Calculated properties

the second intermediate of aqueous Ga-As bond oxidation by H2O2 in the GaAs cluster model Ga(OH)2(H2O)-AsH2 (1 further explicit water, etchant at 1 mol/L, multistep oxidation; at this point: with the bond whole and a new group other than water on the metal) was studied in ωB97M-V/SMD//B3LYP-D4, where its Ga(central)–As(leaving) Wiberg index equals 0.66, its partial charge on the central Ga from IAO population analysis equals 1.20 e and its q_IAO(leaving As) equals 0.39 e.